Compound & Method & Remark & Result \\
\hline
cubic KTaO$_{3}$(110) with an orthorhombic Nb$_{2}$B$_{3}$(010) overlayer & r2SCAN+rVV10 with HSE06 band edges & this method failed a lab check: a barrier's change between two metals on one substrate & n-type barrier height -0.0415 eV; p-type barrier height 3.47 eV \\
I4/mcm TiSb2(101) on Fm-3m Na2Te(110) & r2SCAN+rVV10 with HSE06 band edges & this method failed a lab check: a barrier's change between two metals on one substrate & n-type barrier height 0.930 eV; p-type barrier height 1.79 eV \\
Ni$_{2}$Ge contact to GaAs(110) & r2SCAN with HSE06 band edges & this method failed a lab check: a barrier's change between two contacts on one III–V crystal; this method failed a lab check: a barrier's change between two nitrides or other such compounds on Si or Ge & n-type barrier height 0.550 eV; p-type barrier height 0.676 eV \\
Lu$_{3}$Si$_{5}$ contact to SiGe(100) & r2SCAN with HSE06 band edges & - & n-type barrier height 0.252 eV; p-type barrier height 0.782 eV \\
R-3m PtCoO2(0001) on P21/m V2O5(001) & r2SCAN+rVV10 with HSE06 band edges & this method failed a lab check: a barrier's change between two metals on one substrate & n-type barrier height 0.340 eV; p-type barrier height 2.49 eV \\
amorphous Mg2Y2O5 on GaN & r2SCAN with hybrid band edges & a learned potential made the glass; this method failed a lab check: barrier for electrons & conduction band offset (Mg$_{2}$Y$_{2}$O$_{5}$ minus GaN) 1.23 eV \\
Im-3m Na(100) on Pm-3m KZnF3(100) & r2SCAN+rVV10 with HSE06 band edges & this method failed a lab check: a barrier's change between two metals on one substrate & n-type barrier height 1.21 eV; p-type barrier height 5.16 eV \\
cubic BN(100) with a cubic HfRu(100) overlayer, coincidence cell 2 & r2SCAN+rVV10 with HSE06 band edges & this method failed a lab check: a barrier's change between two metals on one substrate & n-type barrier height 2.87 eV; p-type barrier height 2.93 eV \\
cubic AlSb(111)B with a cubic LaNi$_{2}$(111) overlayer, coincidence cell 2 & r2SCAN+rVV10 with HSE06 band edges & this method failed a lab check: a barrier's change between two metals on one substrate & n-type barrier height 0.623 eV; p-type barrier height 0.931 eV \\
cubic LiCl(100) with a tetragonal Hf$_{3}$Te$_{2}$(001) overlayer & r2SCAN+rVV10 with HSE06 band edges & this method failed a lab check: a barrier's change between two metals on one substrate & n-type barrier height 4.17 eV; p-type barrier height 3.72 eV \\
monoclinic Ca$_{3}$WO$_{6}$(10-1) with a tetragonal MoO$_{2}$(100) overlayer & r2SCAN+rVV10 with HSE06 band edges & this method failed a lab check: a barrier's change between two metals on one substrate & n-type barrier height 0.896 eV; p-type barrier height 3.72 eV \\
Au(111) contact to single-layer MoS$_{2}$ & r2SCAN+rVV10 with HSE06 band edges & this method failed a lab check: a barrier's change between two contacts, against spectra & n-type barrier height 0.565 eV; p-type barrier height 1.51 eV \\